a single Mo adatom on bare NiSi(010), in the setting Pnma, whose b is the shortest axis / rev-vdW-DF2 (remark: the same calculation in r2SCAN+rVV10 missed its lab check on barriers; probably depends on the cell's size; the thin slab distorts; the surface is metastable, as it has a lower form) / hopping diffusion barrier along the second easiest direction 3.002 eV
single Mo atom adsorbed on clean GaN(10-10) / r2SCAN+rVV10 (remark: this method missed its lab check on barriers; the adatom is metastable, as it's lower once it enters or rearranges the surface; assumes that the spin changes freely along the path) / hopping diffusion barrier along the second easiest direction 1.604 eV
single Ir atom adsorbed on the Cl-passivated Si(100)-2×1 surface with one Cl per dimer atom / r2SCAN+rVV10 (remark: this method missed its lab check on barriers; the adatom is metastable, as it's lower once it enters or rearranges the surface; it may sink or react before it hops; it lies within the top layers, so is no ordinary adatom) / hopping diffusion barrier along the second easiest direction 1.733 eV